Calculated properties

Calculations on tetragonal YOI [P4/nmm, #129] with PBE+D3(BJ) yield a hole effective mass (harmonic mean over directions) of 0.646 m0.

With PBE, we obtain for Ba2SrTi3O9 [Cmmm] (remark: doubtful) a hole effective mass (harmonic mean over directions) of 1.193 m0.

With PBE, we obtain for rhombohedral Al<sub>3</sub>GaInAs<sub>5</sub> [R3m, #160] (+1.5% (0001) biaxial strain) (remark: doubtful: the gap is so narrow that the bands may be inverted) a hole effective mass (harmonic mean over directions) of 0.108 m0.

Calculations on rock-salt AgCl (-1.5% strain applied along the [110] axis) with rSCAN (remark: doubtful) yield a hole effective mass (harmonic mean over directions) of 0.682 m0.

Calculations on beta-SiC (-1.2% strain applied along the [001] axis) with GLLB-SC yield a hole effective mass (harmonic mean over directions) of 0.568 m0. As measured, unstrained SiC (3C, F-43m) has a hole mass of 0.45 m_e.

Calculations on TaVMoO8 [Cm] (+2% uniaxial strain along [001]) with PBEsol yield a hole effective mass (harmonic mean over directions) of 2.374 m0, an E<sub>strained</sub> − E<sub>unstrained</sub> of 1.969 meV atom⁻¹ and a tension-positive uniaxial stress of 2.239 GPa.

With r2SCAN+rVV10, we obtain for tetragonal TaInLaKO<sub>6</sub> [P4mm, #99] (remark: doubtful) a hole effective mass (harmonic mean over directions) of 1.474 m0.

With PBE, we obtain for MgZnF4 [Cmmm] (remark: doubtful) a hole effective mass (harmonic mean over directions) of 2.886 m0.

Calculations on trigonal Zn<sub>2</sub>Cd<sub>3</sub>MgS<sub>6</sub> [P3m1, #156] with GLLB-SC yield a hole effective mass (harmonic mean over directions) of 0.551 m0.

With PBEsol, we obtain for an atomically thin sheet of InBi<sub>2</sub>SbSe<sub>6</sub> a hole effective mass (harmonic mean over directions) of 0.820 m0.

Calculations on In2Al3As5 [R3m] (+2% biaxial strain in the (0001) plane) with PBE yield a hole effective mass (harmonic mean over directions) of 0.150 m0.

Calculations on orthorhombic Zr<sub>2</sub>HfSiO<sub>8</sub> [Amm2, #38] (lattice fixed to that of HfZr<sub>2</sub>TiO<sub>8</sub>) with PBEsol (remark: doubtful) yield a hole effective mass (harmonic mean over directions) of 2.667 m0.

With PBEsol, we obtain for SnSi3O8 [C2] (remark: doubtful) a hole effective mass (harmonic mean over directions) of 4.180 m0.

Calculations on hexagonal Ag<sub>2</sub>Ba<sub>2</sub>CTe [P-6m2, #187] with LAK yield a hole effective mass (harmonic mean over directions) of 0.137 m0.

With PBEsol, we obtain for rock-salt AgBr [Fm-3m] a hole effective mass (harmonic mean over directions) of 0.496 m0. When AgBr (Fm-3m) is measured, the hole mass is 1.71 m_e (single crystal, polaron mass; one of two values from band anisotropy, cyclotron resonance).

With LDA, we obtain for orthorhombic SnHf<sub>3</sub>O<sub>8</sub> [Amm2, #38] a hole effective mass (harmonic mean over directions) of 1.415 m0.

Calculations on rhombohedral TiMgO<sub>3</sub> [R-3, #148] (lattice fixed to that of CdTiO<sub>3</sub>) with r2SCAN (remark: doubtful) yield a hole effective mass (harmonic mean over directions) of 2.562 m0.

With PBE, we obtain for tetragonal MnZnF<sub>4</sub> [P4/mmm, #123] (remark: doubtful) a hole effective mass (harmonic mean over directions) of 3.892 m0.

With rSCAN, we obtain for orthorhombic ZrYNO<sub>2</sub> [Pmma, #51] a hole effective mass (harmonic mean over directions) of 0.518 m0.

Calculations on defect chalcopyrite Ga<sub>2</sub>HgSe<sub>4</sub> (-3% (110) biaxial strain) with PBEsol yield a hole effective mass (harmonic mean over directions) of 0.192 m0, an E<sub>strained</sub> − E<sub>unstrained</sub> of 11.47 meV atom⁻¹ and an avg. in-plane stress (+ = tension) of -2.341 GPa.

With LDA, we obtain for trigonal Ta<sub>2</sub>Zn<sub>4</sub>O<sub>9</sub> [P-3c1, #165] (-1.5% (0001) biaxial strain) a hole effective mass (harmonic mean over directions) of 1.448 m0, an E<sub>strained</sub> − E<sub>unstrained</sub> of 5.657 meV atom⁻¹ and an avg. in-plane stress (+ = tension) of -5.492 GPa.

Calculations on trigonal Mg<sub>2</sub>NF [P-3m1, #164] with r2SCAN (remark: doubtful) yield a hole effective mass (harmonic mean over directions) of 0.547 m0.

Calculations on trigonal ZnMg<sub>3</sub>O<sub>4</sub> [P3m1, #156] (-3% (11-20) biaxial strain) with PBE+D4 yield a hole effective mass (harmonic mean over directions) of 1.115 m0.

With rev-vdW-DF2, we obtain for SnGe4STe4 [R3m] (+1.5% uniaxial strain along [11-20]) (remark: doubtful) a hole effective mass (harmonic mean over directions) of 0.136 m0.

Calculations on rhombohedral Al<sub>3</sub>Ga<sub>2</sub>As<sub>5</sub> [R3m, #160] (-4.5% (10-10) biaxial strain) with PBE yield a hole effective mass (harmonic mean over directions) of 0.159 m0, an E<sub>strained</sub> − E<sub>unstrained</sub> of 44.04 meV atom⁻¹ and an avg. in-plane stress (+ = tension) of -6.880 GPa.

With revPBE, we obtain for orthorhombic MgGeO<sub>2</sub> [Cmc2<sub>1</sub>, #36] a hole effective mass (harmonic mean over directions) of 0.998 m0.

With vdW-DF, we obtain for orthorhombic Ti<sub>3</sub>ZrO<sub>8</sub> [Cmmm, #65] (-1.6% (010) biaxial strain) a hole effective mass (harmonic mean over directions) of 2.679 m0.

Calculations on orthorhombic AlIn<sub>2</sub>P<sub>2</sub>As [Imm2, #44] with PBEsol yield a hole effective mass (harmonic mean over directions) of 0.172 m0.

Calculations on NaBiTi2O6 [C2/m] (+2% biaxial strain in the (100) plane) with LDA (remark: doubtful) yield a hole effective mass (harmonic mean over directions) of 1.246 m0.

Calculations on Sc2GaN3 [P-3m1] with WC yield a hole effective mass (harmonic mean over directions) of 0.606 m0.

Calculations on Ge2SSe [Pmn21] (+1.6% biaxial strain in the (010) plane) with LDA yield a hole effective mass (harmonic mean over directions) of 0.399 m0.

Calculations on orthorhombic CrWO<sub>6</sub> [Cmm2, #35] ([010], [001] shear strain component = +5.4%) with PBEsol yield a hole effective mass (harmonic mean over directions) of 1.760 m0.